Relaxed structures from a DFT study of randomly placed Ta atoms on Al sites in CuAl2 (I4/mcm); 6.2 per 100 lattice sites, or 9% of the Al sites

They can include metastable forms, forms that only their symmetry keeps from distorting, and reference structures, such as a clean host or a free molecule. Many lattices were held, and may come from another functional. Learned potentials proposed many of the starting structures, and made any amorphous part.

A periodic cell (127 Al, 70 Cu and 13 Ta atoms), relaxed in PBEsol with the lattice free:
210
Lattice="-12.1216 -5.9528 4.8279 -6.0415 11.8951 -4.7926 -3.0194 -8.9621 -12.0831" pbc="T T T"
Cu -9.109 2.935 -15.669
Al -7.939 -1.038 -14.517
Ta -9.993 0.687 -14.501
Cu -9.047 -3.033 -13.3
Cu -9.123 2.964 -13.258
Cu -12.23 -0.179 -13.247
Al -10.067 -0.949 -12.181
Al -4.012 -6.957 -12.068
Al -11.135 -3.973 -12.067
Al -4.965 -3.908 -12.103
Al -13.181 -2.174 -12.096
Al -6.846 -2.042 -12.109
Al -8.176 0.92 -12.113
Al -11.154 1.894 -12.135
Al -8.038 -5.016 -12.035
Al -17.279 -3.941 -12.043
Al -19.225 -2.083 -12.033
Al -16.205 -1.008 -12.041
Al -14.204 0.841 -12.005
Al -7.082 3.848 -12.04
Al -14.143 -4.965 -11.942
Cu -18.098 -5.999 -10.876
Cu -5.994 -5.978 -10.852
Cu -8.902 -2.931 -10.941
Cu -12.154 -0.108 -10.853
Cu -6.091 0.027 -10.899
Cu -9.17 2.951 -10.854
Cu -8.968 -9.053 -10.785
Cu -12.14 -5.936 -10.819
Cu -15.268 -2.997 -10.828
Al -4.972 -1.974 -9.774
Al -5.132 -8.114 -9.688
Al -11.054 -7.973 -9.67
Al -8.181 -6.922 -9.676
Al -10.077 -4.989 -9.739
Al -3.992 -5.01 -9.656
Al -6.908 -3.88 -9.664
Ta -12.854 -3.57 -9.688
Al -10.803 -1.917 -9.746
Al -14.255 -0.98 -9.678
Al -8.082 -0.91 -9.673
Al -7.104 1.955 -9.658
Al -10.103 -11.006 -9.609
Al -6.986 -10.053 -9.646
Al -12.984 -9.87 -9.63
Al -17.037 -7.93 -9.597
Al -14.136 -6.818 -9.596
Al -16.078 -5.032 -9.621
Al -19.273 -4.044 -9.647
Al -17.33 -2.109 -9.612
Al -16.189 0.874 -9.611
Al -10.144 0.942 -9.623
Al -13.122 1.931 -9.569
Al -11.222 3.847 -9.583
Al -8.15 4.941 -9.604
Cu -15.039 -8.987 -8.477
Cu -6.114 -6.017 -8.475
Cu -18.122 -5.938 -8.457
Cu -9.003 -3.017 -8.51
Cu -12.15 -0.231 -8.457
Cu -6.027 -0.026 -8.49
Cu -9.073 2.914 -8.459
Cu -12.194 -11.982 -8.43
Cu -9.069 -9.014 -8.402
Cu -12.054 -5.935 -8.434
Cu -15.252 -2.933 -8.434
Cu -18.222 -0.063 -8.384
Cu -15.278 2.876 -8.447
Cu -6.116 5.887 -8.395
Al -11.213 -9.9 -7.262
Al -8.171 -5.052 -7.288
Al -11.202 -3.856 -7.305
Al -5.136 -3.902 -7.303
Al -3.897 -0.894 -7.309
Al -9.902 -0.825 -7.256
Al -14.198 -11.018 -7.227
Al -7.035 -8.064 -7.227
Al -13.068 -7.936 -7.238
Al -10.105 -6.977 -7.207
Al -4.076 -6.921 -7.248
Ta -15.835 -6.684 -7.245
Al -2.105 -5.029 -7.214
Al -13.948 -4.746 -7.184
Al -17.194 -3.943 -7.224
Al -13.22 -2.13 -7.236
Al -7.035 -1.973 -7.191
Al -16.134 -0.908 -7.188
Al -14.08 0.983 -7.205
Al -17.32 1.975 -7.198
Ta -11.274 2.002 -7.175
Al -5.077 2.033 -7.221
Ta -13.107 3.847 -7.186
Al -7.016 3.85 -7.202
Al -10.261 4.85 -7.231
Al -8.197 6.758 -7.241
Al -6.995 9.813 -7.203
Al -7.976 0.965 -7.104
Cu -6.127 -5.923 -6.069
Cu -9.126 -3.008 -6.126
Cu -5.848 0 -6.069
Cu -12.17 -11.946 -6.019
Cu -15.07 -8.96 -6.04
Cu -9.132 -9.011 -6.03
Cu -12.099 -5.91 -5.999
Cu -3.104 -2.957 -6.026
Cu -15.198 -2.918 -5.972
Cu -12.168 -0.242 -6.027
Cu -18.212 -0.091 -5.976
Cu -15.309 2.874 -6.017
Cu -9.024 2.981 -6.046
Cu -6.124 5.97 -5.988
Cu -12.163 6.071 -6.013
Cu -9.029 8.78 -6.01
Al -11.217 -8.031 -4.87
Al -4.001 -5.06 -4.894
Al -16.093 -5.034 -4.871
Al -7.145 -3.848 -4.865
Ta -11.232 3.808 -4.872
Al -14.221 -12.883 -4.822
Al -13.125 -9.925 -4.799
Al -8.154 -6.962 -4.828
Al -14.18 -6.874 -4.838
Al -10.101 -5.04 -4.844
Ta -12.64 -3.437 -4.799
Al -17.271 -2.109 -4.775
Al -5.131 -2.04 -4.807
Al -10.64 -1.686 -4.793
Al -10.014 1.018 -4.841
Al -3.887 1.087 -4.819
Al -19.171 1.946 -4.8
Al -13.157 1.918 -4.83
Ta -6.83 2.169 -4.82
Al -17.254 3.843 -4.774
Al -4.971 4.034 -4.839
Al -14.186 4.919 -4.841
Al -8.127 4.91 -4.768
Al -10.122 6.707 -4.756
Al -7.051 7.945 -4.759
Al -14.173 -0.958 -4.664
Ta -7.952 -0.909 -4.694
Al -16.123 0.879 -4.724
Cu -6.103 -5.881 -3.698
Cu -2.943 -2.976 -3.655
Cu -15.169 -8.959 -3.613
Cu -12.114 -5.999 -3.637
Cu -9.164 -3.14 -3.58
Cu -15.196 -3.039 -3.626
Cu -12.053 -0.114 -3.597
Cu -5.749 0.028 -3.595
Cu -9.085 2.941 -3.562
Cu -15.228 2.954 -3.607
Cu -3.048 3.125 -3.56
Cu -6.049 5.905 -3.59
Cu -12.27 5.96 -3.575
Cu -9.209 8.747 -3.617
Al -14.018 -4.877 -2.49
Al -4.898 -4.039 -2.489
Ta -6.871 -2.215 -2.46
Al -7.823 0.939 -2.453
Al -11.214 2.047 -2.471
Al -13.162 3.844 -2.457
Al -13.161 -7.996 -2.424
Al -10.069 -6.987 -2.433
Al -8.156 -5.083 -2.411
Al -16.158 -0.938 -2.421
Al -9.729 -0.942 -2.352
Ta -14.172 0.876 -2.353
Al -2.053 0.986 -2.394
Al -17.153 1.94 -2.357
Al -5.086 2.06 -2.351
Al -10.232 4.925 -2.398
Al -16.193 4.968 -2.394
Al -3.895 5.134 -2.358
Al -8.158 6.805 -2.383
Al -14.285 6.872 -2.38
Al -11.256 7.915 -2.365
Al -11.252 -3.938 -2.332
Al -13.112 -2.035 -2.348
Al -3.927 -1.05 -2.341
Al -7.058 3.822 -2.346
Cu -12.075 -6.047 -1.218
Cu -9.097 -3.038 -1.164
Cu -15.163 -2.897 -1.218
Cu -11.839 0.013 -1.217
Cu -15.203 3.029 -1.166
Cu -9.152 2.97 -1.175
Cu -3 3.037 -1.182
Cu -12.248 5.897 -1.168
Cu -5.902 -0.056 -1.149
Al -14.167 -6.833 -0.012
Al -10.13 -4.997 0.032
Al -7.118 -3.881 0.038
Al -5.104 -2.118 -0.03
Al -11.09 -2.036 -0.018
Al -2.085 -1.053 0.02
Al -7.926 -0.99 -0.029
Al -13.979 -0.915 -0.046
Al -16 0.883 -0.039
Al -9.822 0.937 0.037
Al -3.974 0.968 0.034
Al -13.028 2.035 -0.042
Ta -6.927 2.066 0.047
Ta -13.102 -3.872 0.075
Al -17.262 3.88 0.072
Cu -12.133 -6.021 1.215
Cu -11.937 0.088 1.203
Cu -9.115 -2.928 1.258
Al -11.22 -3.954 2.378
Al -13.048 -1.987 2.36
Cu -12.186 -5.985 3.632

A periodic cell (127 Al, 70 Cu and 13 Ta atoms), relaxed in PBEsol with the lattice free:
210
Lattice="-3.0208 -3.0563 -12.0589 -3.0812 -15.1262 2.3883 -14.9084 2.9269 2.3955" pbc="T T T"
Cu -5.932 -5.975 -10.861
Cu -8.964 -3.071 -10.83
Cu -2.982 -3.074 -10.837
Al -10.037 -11.19 -9.668
Al -6.978 -9.99 -9.664
Al -10.792 -8.008 -9.695
Al -5.131 -8.002 -9.655
Ta -8.105 -6.95 -9.668
Al -10.017 -5.031 -9.652
Al -13.999 -1.152 -9.661
Al -6.982 -16.042 -9.563
Al -5.149 -14.077 -9.609
Al -8.094 -13.119 -9.609
Al -3.934 -5.047 -9.646
Al -13.077 -4.263 -9.607
Al -6.964 -4.044 -9.643
Ta -11.244 -2.309 -9.649
Cu -9.16 -15.244 -8.49
Cu -12.033 -12.235 -8.465
Cu -6.074 -12.012 -8.457
Cu -15.022 -9.084 -8.519
Cu -18.012 -6.103 -8.501
Cu -8.975 -9.214 -8.415
Cu -11.97 -6.149 -8.422
Cu -5.89 -5.976 -8.408
Cu -15.001 -3.21 -8.43
Cu -8.975 -3.087 -8.415
Cu -2.944 -3.07 -8.405
Al -14.076 -11.105 -7.384
Al -8.081 -17.179 -7.258
Al -13.099 -14.269 -7.28
Al -9.979 -13.171 -7.289
Al -15.999 -13.014 -7.279
Al -11.119 -10.119 -7.267
Ta -17.263 -9.997 -7.299
Al -19.08 -8.042 -7.32
Al -6.996 -7.984 -7.272
Al -9.802 -7.055 -7.261
Al -7.961 -5.127 -7.272
Al -17.032 -4.097 -7.268
Al -5.081 -3.9 -7.266
Al -12.901 -2.119 -7.263
Al -15.858 -1.078 -7.269
Al -10.017 -1.08 -7.317
Al -11.223 -16.183 -7.247
Al -18.918 -14.331 -7.245
Ta -6.969 -14.264 -7.25
Al -8.102 -11.272 -7.207
Al -5.17 -10.002 -7.226
Al -12.981 -8.186 -7.218
Al -15.961 -7.129 -7.242
Al -3.952 -7.061 -7.234
Al -14.033 -5.255 -7.188
Al -11.009 -3.995 -7.24
Al -6.991 -2.047 -7.23
Cu -9.196 -15.199 -6.078
Cu -15.117 -15.134 -6.067
Cu -12.093 -12.195 -6.07
Cu -15.025 -9.171 -6.091
Cu -18.023 -6.126 -6.104
Cu -11.817 -6.089 -6.077
Cu -14.931 -3.074 -6.06
Cu -3.095 -2.867 -6.068
Cu -18.043 -12.246 -6.048
Cu -6.015 -12.088 -6.033
Cu -9.051 -9.154 -6.025
Cu -5.914 -5.991 -6.006
Cu -8.914 -3.104 -6.035
Cu -11.952 -0.091 -6.011
Al -7.095 -16.023 -4.903
Al -5.162 -14.171 -4.893
Al -8.074 -13.135 -4.895
Al -3.966 -11.291 -4.883
Al -16.053 -11.174 -4.938
Al -18.959 -10.19 -4.893
Al -13.026 -10.078 -4.864
Al -17.043 -8.252 -4.933
Al -5.077 -8.25 -4.895
Al -11.129 -8.179 -4.863
Ta -14.171 -6.93 -4.904
Al -3.992 -4.791 -4.854
Al -12.924 -4.113 -4.875
Al -10.954 -2.197 -4.865
Al -17.046 -14.211 -4.819
Al -11.195 -14.246 -4.843
Al -19.988 -13.274 -4.83
Al -14.166 -13.127 -4.836
Al -10.016 -11.247 -4.843
Al -7.001 -10.091 -4.816
Al -7.91 -7.078 -4.788
Al -9.79 -5.174 -4.794
Al -16.086 -5.056 -4.793
Al -17.012 -2.211 -4.784
Al -13.948 -1.08 -4.802
Al -7.953 -1.068 -4.77
Al -15.844 0.836 -4.76
Al -6.861 -3.977 -4.657
Al -5.052 -1.907 -4.666
Cu -9.102 -15.113 -3.662
Cu -12.111 -12.156 -3.65
Cu -3.007 -9.356 -3.676
Cu -15.047 -9.197 -3.674
Cu -9.065 -9.145 -3.652
Cu -18.016 -6.287 -3.693
Cu -11.964 -6.092 -3.671
Cu -18.006 -12.244 -3.634
Cu -6.035 -12.139 -3.611
Cu -5.719 -6.153 -3.643
Cu -14.956 -3.109 -3.643
Cu -8.966 -3.116 -3.618
Cu -3.054 -2.906 -3.598
Cu -11.85 -0.256 -3.601
Al -12.947 -14.32 -2.513
Al -10.015 -13.053 -2.5
Al -3.923 -13.1 -2.488
Al -14.156 -11.261 -2.465
Al -12.994 -8.119 -2.541
Al -15.904 -7.125 -2.539
Al -14.066 -5.198 -2.511
Al -0.972 -2.048 -2.456
Al -5.144 -16.076 -2.384
Al -7.026 -14.152 -2.415
Al -8.072 -11.169 -2.446
Al -16.933 -10.294 -2.403
Al -11.114 -10.113 -2.449
Al -5.073 -10.095 -2.412
Al -6.98 -8.14 -2.427
Al -4 -7.477 -2.413
Al -10.005 -7.131 -2.434
Ta -7.99 -5.304 -2.416
Ta -2.456 -5.323 -2.441
Al -10.892 -4.183 -2.409
Ta -17.314 -3.99 -2.392
Al -5.053 -4.027 -2.373
Al -12.892 -2.241 -2.408
Ta -6.847 -2.048 -2.383
Al -9.781 -1.118 -2.4
Ta -3.719 -0.63 -2.36
Ta -14.141 0.564 -2.419
Al -16.008 -13.247 -2.269
Al -16.132 -1.272 -2.299
Cu -14.895 -9.123 -1.263
Cu -12.012 -6.145 -1.265
Cu -9.059 -14.978 -1.235
Cu -18.078 -12.24 -1.238
Cu -12.065 -12.214 -1.246
Cu -5.999 -12.077 -1.232
Cu -2.968 -9.324 -1.206
Cu -9.054 -9.169 -1.245
Cu -5.824 -6.198 -1.219
Cu -14.966 -3.23 -1.242
Cu -2.98 -2.941 -1.218
Cu -11.864 -0.243 -1.166
Cu -5.955 0.108 -1.155
Cu -8.957 -3.132 -1.148
Al -1.02 -4.028 -0.151
Al -12.918 1.871 -0.164
Ta -15.735 -11.381 -0.078
Al -12.915 -10.094 -0.061
Al -2.151 -7.001 -0.129
Al -16.033 -5.164 -0.112
Al -12.971 -4.144 -0.058
Al -6.821 -4.004 -0.127
Al -5.024 -2.031 -0.068
Al -14.093 -1.115 -0.069
Al -11.065 -14.221 -0.002
Al -4.855 -13.933 0.022
Al -14.002 -13.412 -0.014
Al -8.07 -13.036 -0.01
Al -10.04 -11.17 -0.015
Al -7.043 -10.115 -0.035
Al -16.899 -8.369 -0.041
Al -5.124 -8.262 0.028
Al -14.019 -7.059 -0.042
Al -8.003 -7.079 -0.031
Al -9.833 -5.219 -0.043
Al -3.902 -4.971 0.037
Al -11.038 -2.266 0.013
Al -7.972 -0.979 -0.004
Al -2.017 -0.93 -0.016
Al -3.953 -11.193 0.059
Al -11.011 -8.116 0.066
Al -9.878 0.888 0.071
Cu -11.943 -6.073 1.124
Cu -17.977 -12.227 1.169
Cu -12.064 -12.173 1.167
Cu -6.032 -12.083 1.194
Cu -14.868 -9.129 1.188
Cu -9.016 -9.134 1.164
Cu -3.09 -9.01 1.164
Cu -5.921 -6.112 1.156
Cu -14.975 -3.153 1.157
Cu -8.972 -3.077 1.204
Cu -12.012 -0.142 1.196
Al -16.928 -10.246 2.292
Al -6.998 -14.183 2.402
Al -14.172 -11.249 2.356
Al -8.142 -11.216 2.354
Al -11.088 -10.015 2.359
Al -12.947 -8.06 2.432
Al -15.869 -7.134 2.4
Ta -9.684 -6.814 2.42
Al -14.04 -5.169 2.384
Al -10.96 -4.083 2.365
Al -12.934 -2.191 2.371
Al -13.992 0.855 2.386
Al -10.103 -13.119 2.503
Cu -17.947 -12.184 3.633
Cu -12.137 -12.039 3.567
Cu -15.088 -9.208 3.607

A periodic cell (127 Al, 70 Cu and 13 Ta atoms), relaxed in PBEsol with the lattice free:
210
Lattice="11.9041 -6.024 -0.0053 -2.9884 -9.05 11.981 -3.0279 -9.1474 -12.0639" pbc="T T T"
Cu -2.966 -9.126 -10.802
Al 6.836 -14.31 -9.7
Al 3.81 -13.093 -9.708
Al 1.969 -11.118 -9.704
Al -0.893 -9.984 -9.716
Cu 2.906 -15.193 -8.551
Cu 5.886 -12.22 -8.538
Cu -0.047 -12.098 -8.493
Cu 2.986 -9.132 -8.47
Cu -2.934 -9.034 -8.442
Al 4.98 -14.32 -7.337
Al -0.988 -14.208 -7.321
Al 1.948 -13.149 -7.35
Al 7.917 -13.114 -7.297
Ta -3.617 -12.894 -7.34
Al 3.855 -11.223 -7.314
Al 6.892 -10.191 -7.278
Al 6.967 -16.185 -7.245
Al -1.871 -10.916 -7.237
Al 0.946 -10.045 -7.177
Al -0.909 -8.11 -7.13
Cu 2.92 -15.171 -6.184
Cu 6.002 -18.216 -6.055
Cu 5.859 -12.239 -6.143
Cu -0.011 -12.147 -6.091
Cu 3.021 -9.179 -6.045
Cu -2.983 -9.042 -6.048
Cu -0.097 -6.009 -6.016
Al 6.884 -20.27 -4.978
Al 8.088 -17.237 -4.95
Al -0.9 -16.11 -4.951
Al 3.77 -13.089 -4.952
Al 1.966 -17.125 -4.869
Al 4.91 -16.265 -4.908
Al 6.844 -14.228 -4.884
Al -2.049 -13.118 -4.888
Al 5.047 -10.16 -4.914
Al 0.995 -14.114 -4.849
Al 1.947 -11.064 -4.758
Al 6.821 -8.136 -4.758
Al -2.109 -7.053 -4.762
Al 3.75 -7.003 -4.849
Al -1.01 -3.939 -4.809
Al 7.839 -11.179 -4.742
Al -1.005 -10.123 -4.67
Ta 0.892 -8.135 -4.683
Cu 6.14 -18.126 -3.658
Cu -2.852 -15.213 -3.713
Cu 8.858 -15.217 -3.66
Cu 2.995 -15.127 -3.747
Cu 5.77 -12.242 -3.728
Cu -0.056 -12.143 -3.676
Cu 8.856 -9.03 -3.671
Cu 3.126 -9.076 -3.63
Cu -0.197 -5.915 -3.611
Al 4.928 -20.139 -2.528
Al 1.938 -19.225 -2.526
Ta 3.867 -17.361 -2.533
Ta -5.089 -16.081 -2.502
Al 1.02 -16.048 -2.479
Al 4.967 -14.26 -2.515
Al -0.877 -14.148 -2.455
Al -4.147 -13.517 -2.466
Ta 7.939 -13.075 -2.474
Ta 6.613 -9.949 -2.523
Al -0.956 -8.089 -2.466
Ta 2.035 -6.874 -2.482
Al -2.124 -17.193 -2.442
Al 6.876 -16.084 -2.401
Ta 2.199 -12.92 -2.42
Ta -2.451 -11.547 -2.44
Al 3.983 -10.981 -2.371
Al 9.673 -11.035 -2.414
Al 1.033 -10.012 -2.411
Al 10.853 -8.053 -2.357
Al 4.883 -7.856 -2.36
Al 7.909 -7.042 -2.357
Al 3.903 -4.901 -2.421
Al 0.896 -3.962 -2.414
Cu 2.906 -21.205 -1.27
Cu -0.038 -18.098 -1.306
Cu 3.014 -15.209 -1.251
Cu 5.784 -12.224 -1.25
Cu -0.08 -12.08 -1.287
Cu 8.818 -9.044 -1.251
Cu 6.047 -18.194 -1.21
Cu -2.859 -15.178 -1.223
Cu -2.926 -9.171 -1.243
Cu -0.145 -5.978 -1.203
Cu 5.905 -5.899 -1.19
Cu 2.907 -2.865 -1.203
Cu 3.031 -8.969 -1.149
Al 4.964 -22.25 -0.136
Al 0.876 -20.204 -0.107
Al -2.088 -19.061 -0.066
Al 3.933 -19.119 -0.11
Al -3.992 -17.157 -0.1
Al 2.063 -17.221 -0.115
Al 4.987 -16.209 -0.057
Al -0.833 -16.005 -0.05
Al 6.892 -14.206 -0.065
Al 1.072 -14.044 -0.107
Ta 2.141 -11.233 -0.107
Al 7.738 -11.096 -0.146
Al -0.921 -10.108 -0.115
Al 0.926 -8.094 -0.08
Al -2.223 -7.003 -0.106
Al -1.06 -3.914 -0.051
Al 6.884 -20.383 -0.04
Al 8.03 -17.194 0.007
Al 3.875 -13.271 -0.014
Al -2.022 -13.086 -0.045
Al 5.018 -10.133 0.026
Al 6.835 -8.188 -0.032
Al 3.798 -6.901 0.017
Al 1.914 -5.026 -0.048
Al 7.914 -4.997 0.006
Al 4.964 -3.863 0.002
Al 0.826 -2.03 0.006
Ta 9.774 -6.913 0.057
Cu 2.942 -21.172 1.088
Cu 0.019 -18.143 1.09
Cu 5.984 -18.266 1.153
Cu 2.944 -15.248 1.211
Cu -2.94 -15.115 1.163
Cu 5.839 -12.28 1.193
Cu -0.023 -12.113 1.184
Cu -2.968 -9.079 1.193
Cu 8.868 -9.149 1.175
Cu 2.992 -9.005 1.227
Cu -0.181 -6.04 1.155
Cu 5.861 -5.998 1.159
Cu 2.899 -2.968 1.179
Al 4.98 -20.273 2.31
Al 2.031 -19.128 2.289
Al -1.987 -17.143 2.327
Al -4.952 -16.118 2.337
Al 0.906 -16.114 2.349
Al 6.892 -16.147 2.31
Al -3.888 -13.092 2.349
Al 2.033 -13.076 2.334
Al 1.002 -10.096 2.318
Al 7.922 -7.123 2.314
Al 0.895 -4.016 2.344
Al 3.955 -17.223 2.379
Al 4.967 -14.323 2.386
Al -0.939 -14.143 2.374
Al 7.923 -13.002 2.396
Al -2.014 -11.105 2.378
Al 3.906 -11.101 2.363
Ta 6.803 -10.127 2.428
Al -0.934 -8.156 2.357
Al 5.023 -8.089 2.356
Al 10.971 -8.087 2.372
Al 1.934 -7.041 2.353
Al 3.81 -5.06 2.356
Al 9.802 -11.053 2.52
Cu 5.946 -18.205 3.547
Cu 2.913 -15.173 3.61
Cu -2.978 -15.127 3.562
Cu 8.889 -15.081 3.569
Cu 5.822 -12.27 3.612
Cu -0.003 -12.106 3.595
Cu 2.999 -9.059 3.617
Cu 8.983 -9.026 3.611
Cu -0.041 -6.091 3.554
Al 6.836 -20.225 4.732
Al 7.95 -17.178 4.74
Al 2.021 -17.258 4.759
Al -1.03 -16.182 4.808
Al 4.926 -16.18 4.811
Al 6.825 -14.252 4.812
Al 0.854 -14.206 4.763
Al 3.845 -13.153 4.827
Al -2.06 -13.069 4.767
Al 2.018 -11.115 4.792
Al 7.921 -11.056 4.842
Al -0.97 -10.055 4.779
Al 5.083 -10.117 4.799
Al 6.93 -8.192 4.758
Al 0.904 -8.135 4.771
Al -2.054 -6.978 4.773
Al 3.896 -6.974 4.769
Cu 5.882 -18.206 5.935
Cu 8.894 -15.112 5.94
Cu 2.861 -15.182 6.019
Cu 5.928 -12.212 6.017
Cu -0.043 -12.144 5.998
Cu 3.018 -9.07 5.971
Cu 0.036 -6.056 5.959
Al 6.9 -16.15 7.128
Al 0.908 -9.971 7.102
Al 4.987 -14.24 7.226
Al -1.09 -14.142 7.223
Al 2.042 -12.964 7.156
Al 8.013 -12.994 7.209
Al -2.083 -11.121 7.178
Al 3.971 -11.073 7.182
Al -1.012 -8.051 7.175
Ta 6.805 -9.928 7.299
Cu 8.848 -15.113 8.324
Cu 2.927 -15.003 8.387
Cu 5.924 -12.214 8.416
Cu -0.02 -11.938 8.366
Cu 2.901 -8.974 8.366
Al -1.021 -9.9 9.549
Al 6.904 -14.195 9.64
Al 3.869 -12.97 9.594
Al 2.003 -11.009 9.577
Cu -2.978 -9.087 10.787
